{"formula": "Fe2CoPt3", "sg": "P4/mmm", "xc": "v2-sregTM", "density of states N(E) averaged over approximately E_F ± 0.4 eV [states/eV per atom]": 0.757, "electron spin polarization in an energy window around E_F [%]": -48.84, "maximum site-projected spin moment [μ_B]": 3.003}
{"formula": "Hf6CrSnPb", "sg": "P-6, No. 174", "xc": "OFR2", "density of states N(E) averaged over approximately E_F ± 0.4 eV [states/eV per atom]": 0.836, "ΔE_mix vs. P-62m Hf6CrSn2 and P-62m Hf6CrPb2 [meV per atom]": -0.304}
{"formula": "La5CSe4", "sg": "I4, No. 79", "xc": "HSE06", "density of states N(E) averaged over approximately E_F ± 0.4 eV [states/eV per atom]": 0.383}
{"formula": "Ba2Mg4GaSn3", "sg": "C222", "case": "Cd substituting for Mg (site 2 of 3), 1 in 12", "xc": "GAM", "density of states N(E) averaged over approximately E_F ± 0.4 eV [states/eV per atom]": 0.374}
{"formula": "NbTe5", "sg": "Cmcm", "xc": "r2SCAN+rVV10", "density of states N(E) averaged over approximately E_F ± 0.4 eV [states/eV per atom]": 0.432}
{"formula": "La2CuSi2", "sg": "C2/m, No. 12", "case": "substitutional tin impurity at the silicon site (3-fold site), on 1 of 12 sublattice sites", "xc": "PBEsol", "density of states N(E) averaged over approximately E_F ± 0.4 eV [states/eV per atom]": 0.622}
{"formula": "SrPtAl6", "sg": "P4/mmm, No. 123", "case": "substitutional silver impurity at the platinum site, on 1 of 4 sublattice sites", "xc": "r2SCAN+SOC", "density of states N(E) averaged over approximately E_F ± 0.4 eV [states/eV per atom]": 0.266}
{"formula": "L12 TiPd3", "case": "substitutional scandium impurity at the titanium site, doped with 25% scandium", "xc": "LDA", "remark": "doubtful: the average over energy may be far from the value at the Fermi level itself, and can even change the other way", "density of states N(E) averaged over approximately E_F ± 0.4 eV [states/eV per atom]": 0.310}
{"formula": "IrCo9", "sg": "P-6m2", "case": "Pd substituting for Co (site 1 of 5), 3.7% Pd", "xc": "PBEsol", "density of states N(E) averaged over approximately E_F ± 0.4 eV [states/eV per atom]": 1.051, "electron spin polarization in an energy window around E_F [%]": -35.11, "total magnetic moment per cell [μ_B]": 42.52, "maximum site-projected spin moment [μ_B]": 1.718}
{"formula": "Mg14InSn", "sg": "P4/mmm", "case": "Ag substituting for Mg (site 2 of 5), 1 in 28", "xc": "LDA", "density of states N(E) averaged over approximately E_F ± 0.4 eV [states/eV per atom]": 0.351}
{"formula": "Nb4O5", "sg": "P4_2/nmc, No. 137", "case": "substitutional lanthanum impurity at the niobium site, on 1 of 16 sublattice sites", "xc": "rev-vdW-DF2", "density of states N(E) averaged over approximately E_F ± 0.4 eV [states/eV per atom]": 0.327}
{"formula": "Ni6AgIn4Bi", "sg": "Imm2, No. 44", "case": "substitutional gold impurity at the nickel site (site 1 of 2), on 1 of 18 sublattice sites", "xc": "r2SCAN+SOC", "density of states N(E) averaged over approximately E_F ± 0.4 eV [states/eV per atom]": 0.497}
{"formula": "Nb2C", "sg": "P-3m1", "case": "Ge substituting for Nb, 1 in 18", "xc": "r2SCAN", "density of states N(E) averaged over approximately E_F ± 0.4 eV [states/eV per atom]": 0.367}
{"formula": "Ni2HfGe2", "sg": "I4/mmm, No. 139", "case": "neutral germanium-on-nickel antisite defect, periodic cell with 25 atoms", "xc": "optPBE-vdW", "density of states N(E) averaged over approximately E_F ± 0.4 eV [states/eV per atom]": 0.415}
{"formula": "Pd7Au3Zn2", "sg": "Fmmm, No. 69", "case": "substitutional silver impurity at the zinc site, on 1 of 6 sublattice sites", "xc": "vdW-DF2", "density of states N(E) averaged over approximately E_F ± 0.4 eV [states/eV per atom]": 0.700}
{"formula": "Sn3C5", "sg": "P-43m, No. 215", "xc": "r2SCAN", "density of states N(E) averaged over approximately E_F ± 0.4 eV [states/eV per atom]": 0.202}